r2SCAN+DMFT at 600 K predicts that tetragonal NiBO2 (I-42d, #122) (double counting: following, bands: r2scan, kelvin: 600) has a share of a single magnetic ion species in the poorer gap edge's states by dynamical mean field theory (DMFT) of 0.00 %. r2SCAN+DMFT at 600 K predicts that orthorhombic V3(BO3)2 (Pnnm, #58) (double counting: following, bands: r2scan, kelvin: 600) has a share of a single magnetic ion species in the poorer gap edge's states by dynamical mean field theory (DMFT) of 71 %. r2SCAN+DMFT at 600 K predicts that Ti5O8 (Cmcm) (double counting: following, bands: r2scan, kelvin: 600) has a share of a single magnetic ion species in the poorer gap edge's states by dynamical mean field theory (DMFT) of 0.00 %. PBEsol+DMFT at 600 K gives orthorhombic FeO (iron(II) oxide) (Immm, #71) (double counting: following, bands: pbesol, kelvin: 600) a share of a single magnetic ion species in the poorer gap edge's states by dynamical mean field theory (DMFT) of 0.00 %. PBEsol+DMFT at 600 K predicts that monoclinic Fe2O3 (ferric oxide) (C2/m, #12) (double counting: following, bands: pbesol, kelvin: 600) has a share of a single magnetic ion species in the poorer gap edge's states by dynamical mean field theory (DMFT) of 41 %. r2SCAN+DMFT at 600 K gives cotunnite-type manganese(II) fluoride a share of a single magnetic ion species in the poorer gap edge's states by dynamical mean field theory (DMFT) of 0.00 %. PBEsol+DMFT at 600 K predicts that orthorhombic BaRuF5 (P2_12_12_1, #19) (double counting: following, bands: pbesol, kelvin: 600) has a share of a single magnetic ion species in the poorer gap edge's states by dynamical mean field theory (DMFT) of 89 %. PBEsol+DMFT at 600 K gives cubic YTi3O6 (Ia-3, #206) (double counting: following, bands: pbesol, kelvin: 600) a share of a single magnetic ion species in the poorer gap edge's states by dynamical mean field theory (DMFT) of 89 %. r2SCAN+DMFT at 600 K predicts that orthorhombic La9Ni5O19 (Fmm2, #42) has a share of a single magnetic ion species in the poorer gap edge's states by dynamical mean field theory (DMFT) of 20 %. PBEsol+DMFT at 600 K gives hexagonal yttrium manganite (P6_3cm, #185) (double counting: following, bands: pbesol, kelvin: 600) a share of a single magnetic ion species in the poorer gap edge's states by dynamical mean field theory (DMFT) of 64 %.